formula; space group; system; theory; remark; result
cubic CdTe; -; potassium interstitial defect, μ_i = μ_i(pure element) for every species; HSE06; "a lower state may be missing; not checked against measurements"; "formation energy with the Fermi level at midgap -0.31 eV; ground-state defect charge for E_F − E_V = E_g/2 1 e; formation energy at the VBM for charge state +1 -1.10 eV"
Hf(cyclo[CCHCHCHCH])Cl adsorbed on Hf/N-terminated HfN(100); -; -; rev-vdW-DF2; -; internal Hf-Cl bond length of the adsorbate 2.47 Å
amorphous In-Ga-Zn oxide (In:Ga:Zn = 2:3:1); -; "O atom (neighbours Ga at 1.84 Å (which has 4 O), Ga at 1.91 Å (5 O), In at 2.22 Å (5 O); 2.49 Å from the defect) at an O vacancy (charge 0; the missing O was bonded to 1 In and 2 Ga; nearest metals Ga at 1.5 Å, In at 1.9 Å, Ga at 2.4 Å, Ga at 3.3 Å and Ga at 3.7 Å)"; LAK with a full core hole on r2SCAN geometries; "such values missed their lab check; a learned potential made the glass"; "defect-induced shift of the same atom's O K-edge onset -0.25 eV; E_centroid(with defect) − E_centroid(without defect) for the same atom's O K-edge absorption -0.18 eV"
H/Si(100)-(2×1) (1 H per dimer atom) + HF (3.4 nm⁻²); -; recoil ejection of H from the surface, H knocked outward at 0° to the surface normal, starting 1.92 Å below the highest atom, 1 H-Si bond to the substrate, 1.18 nm² supercell at 0 K; r²SCAN; Bader's method divides the host's own bonds unreliably; pre-recoil average Bader net charge of the silicon atoms bonded to it 0.58 e
second transition state for hydrolysis of the Si–N bond in the SiCN cluster model SiF₃-N(CH₃)₂ in water; -; "3 further explicit waters, in pure water, associative path; at this point: H transfer"; B3LYP-D4/C-PCM; a structure keeps a stray imaginary mode; "distance between the central Si and the leaving N 1.755 Å; imaginary frequency (absolute value) 335 1/cm"
α-cristobalite SiO2(101) with 4.9 single silanols per nm²; -; etch step (*NH)Si(CH3)3 + HCl(g) → *NH2 + SiCl(CH3)3(g) (HCl breaking the last Si-N back bond), 1.63 nm² cell; RPBE//r2SCAN+rVV10; "r2SCAN+rVV10 missed its lab check on barriers; a higher saddle may lie on the way; the saddle covers only a later part of the step"; "activation energy from the adsorbed state 0.99 eV; ΔE_TS vs. isolated reactants 0.68 eV"
InGaZnO₄; P2/m, #10; defect pair of an oxygen self-interstitial and substitutional tungsten on the indium site, cation-ordered structure, In site coordinated by 6 O, average distance 2.19 Å, total magnetic moment 0 μB for q = +3 and 1 μB for q = +2, metastable configuration for q = +3; HSE06; "a lower electronic state was found; one charge is never the lowest (negative U); such values missed their lab check"; "Franck–Condon shift d_FC in charge state +3, from the geometry of charge state +2 3.02 eV; electron–phonon coupling strength (Huang–Rhys factor) in charge state +3, from the geometry of charge state +2 81; effective phonon energy ħΩ in charge state +3, along the +3/+2 configuration coordinate 36 meV; Franck–Condon shift d_FC in charge state +2, from the geometry of charge state +3 1.31 eV; electron–phonon coupling strength (Huang–Rhys factor) in charge state +2, from the geometry of charge state +3 41; effective phonon energy ħΩ in charge state +2, along the +3/+2 configuration coordinate 28 meV"
monoclinic ZrO2; P21/c; C on O's site, on the O site with 3 Zr neighbours at a mean 2.09 Å, net spin 1 μB at charge +5 and 0 μB at charge +4, in a metastable form at charge +4; r²SCAN; "it has rearranged away from the named sites; one charge is never the lowest (negative U); such energies were too low in their lab check"; "vertical optical emission energy, conduction band to defect, charge +5 before capture 0.78 eV; vertical optical ionization energy, electron to the conduction band, initial charge state +4 3.88 eV"
unsaturated bond on a Si atom bonded to three C atoms, close to the interface of SiO₂ on the polar faces of 4H-SiC, model 3; -; 0.6 Å into the 4H-SiC from interface 1, the Si face, (0001), of 4H-SiC against SiO2, total charge 0, reaction: Si• + H2O → Si-OH + H; HSE06; "one path at one site in one model; the released atom ends up bonded, not free; the top is that of the reactants' approach, before the bond breaks; not checked against measurements"; "E_a,fwd 0.15 eV; activation energy for the reverse reaction, E_a,r 2.44 eV"
HCOOH(ad) → HCOO(ad) + H(ad) on EtCp/Rh(211) (EtCp precoverage 1.7 × 10¹⁴ cm⁻²); -; surface cell area 1.78 nm²; r2SCAN+rVV10//rev-vdW-DF2; "the same calculation in rev-vdW-DF2 missed its lab check on clean surfaces' barriers; any barrier to entering the layer is left out; the slab's lower magnetic state isn't used"; transition-state energy referenced to the vapor-phase reactant -0.94 eV
cubic Sc2O3; Ia-3; interstitial Ti; r2SCAN with HSE06 band edges; "a lower state may be missing; an unsure finite-size correction"; "ZPL energy for hole capture by the +2 charge state 3.09 eV; reorganisation energy λ for hole capture by a centre of charge +2 1.21 eV; FWHM at room temperature of the luminescence from hole capture by a centre of charge +2 0.70 eV"
indium gallium oxide (amorphous, 1 In per 5 Ga); -; "Ga atom (bonded to 4 O; 1.79 Å from the defect) at an O vacancy (charge +2; the missing O was bonded to 3 Ga; nearest metals Ga at 1.8 Å, Ga at 2.3 Å, Ga at 2.4 Å, Ga at 2.5 Å and In at 3.5 Å)"; r²SCAN; "such values missed their lab check; a learned potential made the glass"; "quadrupole interaction constant C_Q of the ⁷¹Ga nucleus 8.1 MHz; EFG tensor asymmetry 0.87"